non-crystalline SiCN hydrogenated to 39 at.% H (cell formula Si36N22C28H54), reaction Si-H + H2 → Si-H + H2 of one molecule with one Si-H bond, one representative site: d(Si–H) = 1.49 Å, attacked Si neighbors 1 H + 1 N + 2 C, leaving H neighbors 1 Si by rev-vdW-DF2 on r2SCAN+rVV10 geometries (remark: not checked against measurements; the glass is a bond-switching model) => initial-state energy (molecule next to the bond) referenced to the free gas and the bare glass 0.04 eV
organosilicate glass (SiCOH) with 25% of its bridges as Si-CH2-Si (Si32C16O48H32 model), reaction Si-C + HCl → Si-Cl + H-C of one molecule with one Si-C bond, attack on Si bonded to 2 O and 2 C, cleaving one 1.87 Å bond to C that carries 2 H and 2 Si, at 109°, 110° and 111° to that bond, site chosen for low TS energy by PBE0-D3(BJ) on r2SCAN+rVV10 geometries (remark: not checked against measurements; the glass is a bond-switching model) => initial-state energy (molecule next to the bond) referenced to the free gas and the bare glass -0.51 eV
organosilicate glass (SiCOH) with CH3/Si = 1 (Si22C22O33H66 model), reaction Si-O + H2O → Si-OH + H-O of one molecule with one Si-O bond, one bond chosen as representative, 1.62 Å long, coordination 3 O + 1 C at the attacked Si and 2 Si at the leaving O, angle at that O 168° by PBE0-D3(BJ) on r2SCAN+rVV10 geometries (remark: not checked against measurements; the glass is a bond-switching model) => initial-state energy (molecule next to the bond) referenced to the free gas and the bare glass -0.14 eV
a-SiBCN containing 8 at.% H (Si28B24N54C8H10 cell), reaction B-N + NH3 → B-NH2 + H-N of one molecule with one B-N bond, at one reaction site screened for a low transition-state energy, with a 1.48 Å bond, first shell of attacked B: 2 N and 1 C, of leaving N: 2 B and 1 Si at 102° and 112° from that bond by PBE0-D3(BJ) on r2SCAN+rVV10 geometries (remark: not checked against measurements; the glass is a bond-switching model; this glass's gap and easiest reactions may be those of defects) => initial-state energy (molecule next to the bond) referenced to the free gas and the bare glass -0.59 eV
carbon-doped oxide (SiCOH) with one CH3 for every three Si (amorphous Si30C10O55H30 model), reaction Si-O + HF → Si-F + H-O of one molecule with one Si-O bond, at a typical Si–O–Si linkage of 164°, breaking bond 1.6 Å, target Si bonded to 4 O, leaving O to 2 Si by r2SCAN on r2SCAN+rVV10 geometries (remark: not checked against measurements; the glass is a bond-switching model) => initial-state energy (molecule next to the bond) referenced to the free gas and the bare glass -0.34 eV
glassy Zn2SiO4, reaction Si-O + HF → Si-F + H-O of one molecule with one Si-O bond, one reaction site chosen for a low transition state: 1.64 Å bond, attacked Si 4-fold coordinated by O, leaving O linked to 1 Si and 2 Zn, making angles of 108° and 125° with the bond by r2SCAN on r2SCAN+rVV10 geometries (remark: not checked against measurements; a learned potential made the glass; other bonds change too; the search is unsure in glasses with a metal; the molecule is no longer intact at the start; includes a lasting rearrangement of the glass) => initial-state energy (molecule next to the bond) referenced to the free gas and the bare glass -0.79 eV
Si52N56H16 supercell representing Si-rich amorphous SiN:H with 13 at% H, reaction Si-Si + HF → Si-F + H-Si of one molecule with one Si-Si bond, one typical site, d(Si–Si) = 2.41 Å, attacked Si coordination 1 H + 2 N + 1 Si, leaving Si coordination 3 N + 1 Si, angles to the bond at the leaving atom 107°, 110°, 111° by r2SCAN on r2SCAN+rVV10 geometries (remark: not checked against measurements; the glass is a bond-switching model) => initial-state energy (molecule next to the bond) referenced to the free gas and the bare glass 0.08 eV
glassy Al2O3, reaction Al-O + NH3 → Al-NH2 + H-O of one molecule with one Al-O bond, one typical site with d(Al–O) = 1.91 Å, CN(attacked Al) = 5 O, CN(leaving O) = 4 Al, ∠Al–O–Al = 91°, 92° and 156° to this bond by r2SCAN on r2SCAN+rVV10 geometries (remark: not checked against measurements; a learned potential made the glass; other bonds change too; the search is unsure in glasses with a metal; the starting state may be no true minimum) => initial-state energy (molecule next to the bond) referenced to the free gas and the bare glass 1.00 eV
densified form of amorphous SiO2, reaction Si-O + HF → Si-F + H-O of one molecule with one Si-O bond, at a typical Si–O–Si linkage of 131°, breaking bond 1.63 Å, target Si bonded to 4 O, leaving O to 2 Si by r2SCAN+rVV10 (remark: not checked against measurements; the glass is a bond-switching model) => initial-state energy (molecule next to the bond) referenced to the free gas and the bare glass -0.41 eV
amorphous Si36F8O68 representing fluorosilicate glass (SiOF) with 7 at.% F, reaction Si-F + HCl → Si-Cl + HF of one molecule with one Si-F bond, attack at Si with bonds of 1.58 Å to F and 1.61, 1.61 and 1.61 Å to O, leaving F attached to 1 Si, at one 1.58 Å bond selected for a low-energy TS by PBE0-D3(BJ) on r2SCAN+rVV10 geometries (remark: not checked against measurements; the glass is a bond-switching model) => initial-state energy (molecule next to the bond) referenced to the free gas and the bare glass -0.35 eV
amorphous GeO2, reaction Ge-O + HF → Ge-F + H-O of one molecule with one Ge-O bond, at one 1.76 Å bond picked as typical, with the attacked Ge bonded to O at 1.75, O at 1.76, O at 1.77 and O at 1.77 Å, and the leaving O to 2 Ge at an angle of 126° to the bond by PBE0-D3(BJ) on r2SCAN+rVV10 geometries (remark: not checked against measurements; a learned potential made the glass) => initial-state energy (molecule next to the bond) referenced to the free gas and the bare glass -0.43 eV
a-SiN:H with 20 at.% H (Si44N62H26 model), reaction Si-N + CH3OH → Si-OCH3 + H-N of one molecule with one Si-N bond, at one 1.79 Å bond picked for a low transition state, with the attacked Si bonded to 1 H and 3 N, and the leaving N to 1 H and 2 Si at angles of 119° and 126° to the bond by r2SCAN+rVV10 (remark: not checked against measurements; the glass is a bond-switching model; includes a lasting rearrangement of the glass) => initial-state energy (molecule next to the bond) referenced to the free gas and the bare glass -0.30 eV
glassy HfSiO4, reaction Si-O + H2O → Si-OH + H-O of one molecule with one Si-O bond, one reaction site chosen for a low transition state: 1.65 Å bond, attacked Si 4-fold coordinated by O, leaving O linked to 1 Si and 2 Hf, making angles of 102° and 127° with the bond by r2SCAN on r2SCAN+rVV10 geometries (remark: not checked against measurements; a learned potential made the glass; other bonds change too; the search is unsure in glasses with a metal) => initial-state energy (molecule next to the bond) referenced to the free gas and the bare glass -0.46 eV
porous methylated silica glass (SiCOH) containing two CH3 groups per three Si (modeled by Si27C18O45H54), reaction Si-CH3 + H2 → Si-H + CH4 of one molecule with one Si-CH3 bond, attack on Si bonded to 3 O and 1 C, cleaving one 1.84 Å bond to C that carries 3 H and 1 Si, at 109°, 111° and 112° to that bond, site chosen for low TS energy by rev-vdW-DF2 on r2SCAN+rVV10 geometries (remark: not checked against measurements; the glass is a bond-switching model) => initial-state energy (molecule next to the bond) referenced to the free gas and the bare glass -0.08 eV
amorphous Hf2Si2O5N2, reaction Si-O + H2O → Si-OH + H-O of one molecule with one Si-O bond, at one 1.64 Å bond picked for a low transition state, with the attacked Si bonded to 3 O and 1 N, and the leaving O to 1 Si and 2 Hf at angles of 90° and 138° to the bond by rev-vdW-DF2 on r2SCAN+rVV10 geometries (remark: not checked against measurements; a learned potential made the glass; other bonds change too; the search is unsure in glasses with a metal) => initial-state energy (molecule next to the bond) referenced to the free gas and the bare glass -0.77 eV
hydrogenated amorphous silicon carbide (SiC:H) with 42% H (modelled as Si40C44H60), reaction Si-C + NH3 → Si-NH2 + H-C of one molecule with one Si-C bond, at one 1.9 Å bond picked as typical, with the attacked Si bonded to 4 C, and the leaving C to 2 H and 2 Si at angles of 106°, 108° and 109° to the bond by r2SCAN on r2SCAN+rVV10 geometries (remark: not checked against measurements; the glass is a bond-switching model) => initial-state energy (molecule next to the bond) referenced to the free gas and the bare glass 0.23 eV